crystal & space group & functional & incompressibility [GPa] \\
\hline
SrCa4CdSe6 & C2/m & PBEsol & 53 \\
CaRu$_{2}$Al$_{3}$ & #123 & HSE06 & 113 \\
CaGeBr4 & C2/m & rVV10 & 20 \\
AcLaTl$_{2}$Se$_{2}$S$_{2}$ & #10 & HSE12s & 38 \\